{"compound": "Cd4CuMnSc2", "space_group": "Amm2", "method": "DFT (r2SCAN)", "computed band gap [eV]": 0.00}
{"compound": "ilmenite-type cadmium metastannate", "system": "+2% uniaxial strain along [11-20], other dimensions held", "method": "DD-RSH-CAM", "computed band gap [eV]": 3.86, "experiment": "unstrained CdSnO3 (ilmenite, R-3): band gap = 3.07 eV"}